DFT results

We ran r2SCAN+rVV10 on Rb<sub>2</sub>SnSe<sub>2</sub>S (#2) and found that its Sn-site V<sub>zz</sub> is -12.5 ×10²¹ V/m², its η of the EFG at Sn is 0.96, its S-site V<sub>zz</sub> is -13.0 ×10²¹ V/m², its η of the EFG at S is 0.47, its modulus of the sulfur nuclear quadrupole coupling e²Qq/h is 21.7 MHz and its S NQR frequency ν<sub>NQR</sub> (highest line) is 11.3 MHz.